1. Sn2In2Te5 (space group P3m1), P3m1 order with 36% unlike pairs: rMS-RPBEl density of states within about 0.4 eV of the Fermi level 0.328 states/eV per atom
2. orthorhombic ZnWSe4 (space group Pnc2): PET-OMAD-S (machine-learned potential) energy relative to the P2/c order -1.102 meV/atom
3. Gd2Pd6In (space group P-3m1), -0.75% uniaxial strain along [0001]: PBEsol mean transverse strain 0.265 %
4. orthorhombic ZrNbRu2Co2 (space group Imm2): r2SCAN density of states within about 0.2 eV of the Fermi level 1.111 states/eV per atom
5. hexagonal Co2B3 (space group P63/mmc): HISS volume 8 Å³ per atom
6. tetragonal Ta5Mn4Ni (space group P4/mmm): LDA density of states within about 0.2 eV of the Fermi level 0.630 states/eV per atom
7. orthorhombic CdCoF5 (space group Immm), [010]–[001] shear strain: +2.4%: PBEsol+DMFT largest lasting moment of a d shell in the paramagnet 3.804 μB, largest instantaneous moment of a d shell 3.827 μB
8. monoclinic SrWO4 (space group P2/c), uniaxial strain ∥ [001]: +3%: MACE-MPA-0+D3(BJ) (machine-learned potential) volume 14 Å³ per atom
9. trigonal KSc2Cl6 (space group P-31m), in the KSc2Br6 lattice: optPBE-vdW density of states within about 0.2 eV of the Fermi level 1.424 states/eV per atom
10. orthorhombic MgHg4Zn2S7 (space group Imm2): r2SCAN density 5.944 g/cm³, mean distance to the nearest neighbour 2.457 Å, lattice constant a 4.031 Å, lattice constant b 4.035 Å, lattice constant c 40.60 Å, mean distance from the S site to its 4 nearest neighbours 2.487 Å
11. Mn5Pb2Al (space group I4/mmm): r2SCAN net magnetic moment 2.4 μB per atom
12. MgCd3Te4 (space group Pc): r2SCAN energy relative to the I-42m order -0.115 meV/atom
13. rhombohedral Pb7S3SeTe3 (space group R3m), (10-10) biaxial strain, ε = -3%: r2SCAN volume 29 Å³ per atom
14. Ta6PtAl (space group Pm-3): r2SCAN Poisson's ratio (Hill average) 0.291, longitudinal speed of sound in a polycrystal 4.764 km/s, transverse speed of sound in a polycrystal 2.586 km/s, elastic Debye temperature 332.1 K
15. trigonal Mg2SiO4 (space group P-3m1), (0001) biaxial strain, ε = -0.8%: HSE06 lattice constant a 5.894 Å, lattice constant c 4.789 Å, density 3.243 g/cm³, mean distance to the nearest neighbour 1.763 Å, shortest distance from Si to its first shell of neighbours 1.614 Å, longest distance from Si to its first shell of neighbours 1.651 Å [observed: unstrained Mg2SiO4 (Pnma): density = 3.2 g/cm³ (theoretical density)]
16. SnO (space group Pmn21), +5.4% shear strain between [001] and [010]: HSE06+D3(BJ) (remark: doubtful: the differences between the cells may be largely numerical noise or rounding) mean electron effective mass 0.34 electron masses